Ge$_{3}$(PO$_{4}$)F$_{3}$ (P1) was studied in r2SCAN meta-GGA, where its piezoelectric stress coefficient e$_{33}$ maximized over crystal orientation equals 0.67 C m⁻², its maximum longitudinal piezoelectric voltage coefficient equals 401 mV m/N, its maximum thickness-mode electromechanical coupling coefficient k_t² equals 14.9 %, its maximum thickness-shear electromechanical coupling coefficient k² equals 22.5 %, its largest effective e$_{31}$ of a substrate-clamped film equals 0.60 C m⁻² and its maximum piezoelectric energy-harvesting figure of merit (FOM) equals 3.6 GPa.
Within r2SCAN meta-GGA, potassium bromate (KBrO$_{3}$) (R3m) is found to have a piezoelectric stress coefficient e$_{33}$ maximized over crystal orientation of 0.87 C m⁻², a largest longitudinal piezoelectric modulus d of 44.7 pC/N, a maximum shear piezoelectric coefficient d of 36.9 pC/N, an absolute hydrostatic piezoelectric constant d$_{h}$ of 32.4 pC/N, a maximum longitudinal piezoelectric voltage coefficient of 535 mV m/N and a maximum thickness-mode electromechanical coupling coefficient k_t² of 39.8 %.